DFT results

At the DFT-HSE06 level, In_{Pd} in Co3Ge3PdSi (Cm, No. 8) (1-in-4 replacement) (remark: doubtful: it includes the strain energy of another functional's geometry) shows a substitution energy of 2.22 eV.

At the PET-MAD-S 1.6 (machine-learned potential) level, neutral V_{Ge} in Ge2Ta (P3_112, No. 151) (supercell of 27 atoms, under germanium-rich conditions) shows an E_form of 0.85 eV.